First-principles data

[rev-vdW-DF2] reaction Ti(CH3NCH2)* → Ti* + CH3NCH2* on Si-terminated C54-TiSi2(111) (remark: this method missed its lab check; the saddle has no imaginary mode on a rigid slab; an earlier saddle may be higher): activation energy (Ea) relative to the adsorbed reactant state = 0.89 eV
[optB88-vdW//rev-vdW-DF2] the reaction CCHC* → CHC* + C* on Ir(211) (remark: the same calculation in rev-vdW-DF2 missed its lab check): activation energy (Ea) relative to the adsorbed reactant state = 1.19 eV
[optB88-vdW//rev-vdW-DF2] reaction Hf(N(CH3)2)(NH)* → Hf(N(CH3)2)* + NH* on Hf/N-terminated HfN(100) (remark: the same calculation in rev-vdW-DF2 missed its lab check; the program warned about an electronic state): activation energy (Ea) relative to the adsorbed reactant state = 2.35 eV
[optB88-vdW//rev-vdW-DF2] the reaction SiH2OCH(CH2N(CH3)2)(CH3)* → SiHOCH(CH2N(CH3)2)(CH3)* + H* on Si-terminated NiSi2(111) (remark: the same calculation in rev-vdW-DF2 missed its lab check): activation energy (Ea) relative to the adsorbed reactant state = 1.04 eV
[rev-vdW-DF2] surface reaction chain-C6(ads) → 2 CCC(ads) on Mo(110), chain-C6: a chain of bare carbon atoms (remark: this method missed its lab check): activation energy (Ea) relative to the adsorbed reactant state = 1.34 eV
[RPBE//rev-vdW-DF2] reaction Mo(CO)* → Mo* + CO* on Si-terminated hexagonal MoSi2(10-11) (remark: an earlier saddle may be higher): activation energy (Ea) relative to the adsorbed reactant state = 1.36 eV
[r²SCAN+rVV10//rev-vdW-DF2] dissociation of adsorbed SiH2I into SiHI* and H* on Si-terminated CoSi2(111) (remark: the same calculation in rev-vdW-DF2 missed its lab check): activation energy (Ea) relative to the adsorbed reactant state = 0.10 eV
[r²SCAN+rVV10//rev-vdW-DF2] surface reaction cyclo[C(C(C)(CH3))CHCHC(C)CHCH](a) → cyclo[C(C(C)(CH3))CHCC(C)CHCH](a) + H(a) on the Ru(10-11) facet (remark: the same calculation in rev-vdW-DF2 missed its lab check): activation energy (Ea) relative to the adsorbed reactant state = 0.70 eV
[rev-vdW-DF2] elementary step AlClF* → AlF* + Cl* on the Al-terminated (110) surface of γ-TiAl (remark: this method missed its lab check): activation energy (Ea) relative to the adsorbed reactant state = 0.46 eV
[optB88-vdW//rev-vdW-DF2] CH3CHC* → CH2CHC* + H* on Al/Sc-terminated Al3Sc(111) (remark: the same calculation in rev-vdW-DF2 missed its lab check): activation energy (Ea) relative to the adsorbed reactant state = 0.74 eV
[r²SCAN+rVV10//rev-vdW-DF2] surface reaction SiClI* → SiI* + Cl* on the Si-terminated PtSi(011) surface (axes b < a < c) (remark: the same calculation in rev-vdW-DF2 missed its lab check): activation energy (Ea) relative to the adsorbed reactant state = 0.27 eV
[r²SCAN+rVV10//rev-vdW-DF2] Rh(C2H5)(PF3)2* → Rh(C2H4)(PF3)2* + H* on Al/Rh-terminated RhAl(110) (remark: the same calculation in rev-vdW-DF2 missed its lab check): activation energy (Ea) relative to the adsorbed reactant state = 0.77 eV
[optB88-vdW//rev-vdW-DF2] the reaction Cu(dmap)2* → Cu(dmap)* + dmap* on Al-terminated θ-CuAl2(001), dmap: 1-dimethylamino-2-propoxide (remark: the same calculation in rev-vdW-DF2 missed its lab check; the saddle has no imaginary mode on a rigid slab): activation energy (Ea) relative to the adsorbed reactant state = 0.10 eV, apparent activation barrier, referenced to the gas-phase reactant = -4.75 eV
[RPBE//rev-vdW-DF2] decomposition of adsorbed Mo(HN(CH3)2)(NH2) to adsorbed Mo(NH2) and HN(CH3)2 on the (001) surface of β-Mo2N terminated by molybdenum and nitrogen: activation energy (Ea) relative to the adsorbed reactant state = 1.01 eV
[r²SCAN+rVV10//rev-vdW-DF2] the reaction CH3C(CH2)NH* → CH3C(CH2)N* + H* on Ni/Si-terminated NiSi(111) (remark: the same calculation in rev-vdW-DF2 missed its lab check): activation energy (Ea) relative to the adsorbed reactant state = 1.52 eV
[rev-vdW-DF2] reaction Ta(N(CH3)2)2* → Ta(N(CH3)2)* + N(CH3)2* on Al-terminated Al3Ta(110) (remark: this method missed its lab check): activation energy (Ea) relative to the adsorbed reactant state = 1.10 eV
[optB88-vdW//rev-vdW-DF2] H-transfer step from adsorbed CH3C(CH2)(CH3)NH2 to the Rh(111) surface, CH3C(CH2)(CH3)NH2* → CH3C(CH)(CH3)NH2* + H* (remark: the same calculation in rev-vdW-DF2 missed its lab check): activation energy (Ea) relative to the adsorbed reactant state = 0.44 eV
[optB88-vdW//rev-vdW-DF2] the reaction CH3N(CH3)CH2C(CH3)O* → CH3N(CH3)CH2C(CH2)O* + H* on Ni-terminated δ-Ni2Si(100) (axes b < a < c) (remark: the same calculation in rev-vdW-DF2 missed its lab check): activation energy (Ea) relative to the adsorbed reactant state = 0.53 eV, apparent activation barrier, referenced to the gas-phase reactant = -1.52 eV
[r²SCAN+rVV10//rev-vdW-DF2] decomposition of adsorbed Al(acac)I2 to adsorbed AlI2 and an adsorbed acetylacetonate ligand on the Al/Ir-terminated (110) surface of IrAl, acac: acetylacetonate (remark: the same calculation in rev-vdW-DF2 missed its lab check; the barrier may be far too high, as the path may not begin at the reactant's lowest pose; DFT didn't follow the whole path): activation energy (Ea) relative to the adsorbed reactant state = 1.15 eV, apparent activation barrier, referenced to the gas-phase reactant = -1.72 eV
[RPBE//rev-vdW-DF2] H-transfer step from adsorbed CH3C(C)OH to the Cu(111) surface, CH3C(C)OH* → CH2C(C)OH* + H*: activation energy (Ea) relative to the adsorbed reactant state = 1.97 eV
[r²SCAN+rVV10//rev-vdW-DF2] H-transfer step from adsorbed CH2CHCH2 to the Co(0001) surface, CH2CHCH2* → CH2CHCH* + H* (remark: the same calculation in rev-vdW-DF2 missed its lab check): activation energy (Ea) relative to the adsorbed reactant state = 0.70 eV
[optB88-vdW//rev-vdW-DF2] CH3NCH2* → CH3NCH* + H* on Ru/Si-terminated RuSi(110) with the CsCl structure (remark: the same calculation in rev-vdW-DF2 missed its lab check): activation energy (Ea) relative to the adsorbed reactant state = 0.67 eV, apparent activation barrier, referenced to the gas-phase reactant = -0.56 eV
[optB88-vdW//rev-vdW-DF2] Ta(NH)Cl2* → TaCl2* + NH* on TaN(10-11) (ε phase, N-term.) (remark: the same calculation in rev-vdW-DF2 missed its lab check; the saddle has no imaginary mode on a rigid slab; the barrier may be far too high, as the path may not begin at the reactant's lowest pose): activation energy (Ea) relative to the adsorbed reactant state = 0.96 eV
[r²SCAN+rVV10//rev-vdW-DF2] reaction ring-C6* → chain-C6* on Si-terminated MnP-type RhSi(011) (axes b < a < c), chain-C6: a chain of bare carbon atoms, ring-C6: a ring of bare carbon atoms (remark: the same calculation in rev-vdW-DF2 missed its lab check): activation energy (Ea) relative to the adsorbed reactant state = 0.61 eV
[r²SCAN+rVV10//rev-vdW-DF2] the reaction SiCl2I* → SiClI* + Cl* on Si-terminated IrSi(011) (axes b < a < c) (remark: the same calculation in rev-vdW-DF2 missed its lab check): activation energy (Ea) relative to the adsorbed reactant state = 0.07 eV
[RPBE//rev-vdW-DF2] Al(CH3)2* fragmentation step giving Al(CH3)* + CH3* on an Ni(111) slab: activation energy (Ea) relative to the adsorbed reactant state = 0.05 eV
[r²SCAN+rVV10//rev-vdW-DF2] reaction Ti(CH3CH(CH3)O)3(NH3)* → Ti(CH3CH(CH3)OH)(CH3CH(CH3)O)2(NH2)* on N/Ti-terminated TiN(100) (remark: the same calculation in rev-vdW-DF2 missed its lab check): activation energy (Ea) relative to the adsorbed reactant state = 0.89 eV